Simulation summary

compound, space group, method, remark, result
MgB4, "Pnma, orthorhombic", "r2SCAN, of the electrons alone, at long wavelengths", -, refractive index (RI) 3.246; refractive index anisotropy (Δn) 0.568
Nd2V2O4(SeO3)4·H2O, C2/c, r²SCAN, without LO-TO splitting, top zone-centre optical mode 3756 cm⁻¹